Calculated properties

According to HISS, the (11-20) surface of MgCd4S3Se2 (R3m) (8.3 Å film) has a computed band gap of 3.01 eV. According to DFT-HSE06, hexagonal Ti3Ir2In3(10-10) (P-62m, hexagonal) (19.0 Å film) has a computed band gap of 0.00 eV. According to DFT-PBEsol, the (001) surface of Na4SnSe4 (P-421c) (7.3 Å film) has a computed band gap of 1.74 eV. In the lab, bulk Na4SnSe4 (tetragonal) shows a band gap of 2.17 eV (single crystal). At the DFT-HSE06 level, tetragonal TiNiSi2(100) (P4/nmm, tetragonal) (10.7 Å film) shows a computed band gap of 0.00 eV. At the HISS level, the (010) surface of Ba2Cu3O5 (Immm) (3.9 Å film) shows a computed band gap of 0.00 eV. At the DFT-HSE06 level, the (11-20) surface of RbNbCl6 (R-3) (4.7 Å film) shows a computed band gap of 3.65 eV. At the r²SCAN+D4+SOC level, orthorhombic Mg2InBi(100) (Pmmn, orthorhombic) (8.0 Å film) shows a computed band gap of 0.00 eV. According to HSE12, trigonal LaZrPd2Sb2(11-20) (P-3m1, trigonal) (9.1 Å film) has a computed band gap of 0.00 eV.